pristine TiN(100), reaction Ru(dmbd)(CO)3 → Ru(dmbd)(CO)2* + CO* (Ru(dmbd)(CO)3 = tricarbonyl(2,3-dimethylbutadiene)ruthenium) at a full inhibitor layer of 3-hexyne (bound by hexyne → C6H9* + ½ H2; 2.8 per nm²), cell footprint 1.78 nm² / r2SCAN+rVV10 (remark: an unconfirmed saddle) / q$_B$(reacting Ti, TS) from Bader charge analysis: 1.85 e / q$_B$(reacting Ru, TS) from Bader charge analysis: 0.88 e / q$_B$(reacting C, TS) from Bader charge analysis: 0.73 e